We ran ωB97M-V/SMD//B3LYP-D4 with no outer waters on aqueous [FeCl2(H2O)4] (octahedral, quintet) and found that its lowest Fe–Cl WBI is 0.26, its greatest Wiberg index W(Fe–Cl) is 0.31 and its Wiberg bond order between Fe and coordinated water is 0.13.